First-principles data

DFT-PBEsol predicts that TlBiSeTe (R3m, #160) has a cell length a of 4.364 Å, a length of lattice vector c of 22.57 Å, a ρ_calc of 8.296 g/cm3, an average nearest-neighbor distance of 3.053 Å and a separation of the closest pair of atoms of 2.994 Å.
RPBE predicts that a v(N)⁰ center in MoN (P6₃/mmc, #194) (N-rich environment, 32 atoms per supercell) (remark: doubtful: it includes the strain energy of another functional's geometry) has an E_form of 1.28 eV.
DFT-PBEsol predicts that a neutral O vacancy (next to 2 Ti) in BaTiO3 (Pm) (30-atom cell) (remark: doubtful: the moment doesn't fit the electron count, so bands are partly filled on this k-mesh) has a total spin moment ms of the cell of 1.328 μB and a maximum local spin moment of 0.183 μB.
DFT-PBEsol predicts that LiAgCl2 (Pmmn) has a ρ_calc of 4.154 g/cm3, an average nearest-neighbor distance of 2.568 Å, a cell length a of 3.707 Å, a cell length b of 5.266 Å, a length of lattice vector c of 7.606 Å and a mean bond length at the Li site for 6-fold coordination of 2.586 Å.